| Compound | System | Theory | Remark | Initial state (IS) energy with the noninteracting neutral passivated defect and HF gas molecule as the reference [eV] | Energy at the top of the reaction barrier, taking the isolated uncharged passivated site plus HF in vacuum as zero [eV] | Final-state energy EFS measured from the neutral passivated site and gas-phase HF at infinite separation [eV] | Reaction energy at infinite separation of reactants and products [eV] |
|---|---|---|---|---|---|---|---|
| Si DB (Si_3 back-bonded) near SiO2/Si0.75Ge0.25(001), with Si0.75Ge0.25 strained to Si | 0.8 Å into the Si0.75Ge0.25 from interface 2, total charge 0, reaction: Si-H + HF → Si-F + H2 | RPBE | one path at one site in one model; not checked against measurements | 0.50 | 1.80 | 0.20 | -0.68 |